m-zirconia, $\mathrm{Cl_{O}}$–$\mathrm{F_{O}}$, charge +1, spin 1/2, on the O site with 3 Zr at a mean 2.09 Å and the O site with 3 Zr at a mean 2.09 Å, about C1 symmetry by DD-PBE0 on HSE06 geometries => net spin on all the Cl atoms 0.02 electrons, net spin on all the F atoms 0.04 electrons, net spin on all the O atoms 0.24 electrons, net spin on all the Zr atoms 0.70 electrons